First-principles data

orthorhombic FeAlB (No. 51) by r2SCAN → ρλ product along the least favorable axis 30.1 ×10⁻¹⁶ Ω m², degree of transport spin polarisation 10 %
Zr3NbBi (C2/m) by r2SCAN → density of states at the Fermi level 0.75 per eV per atom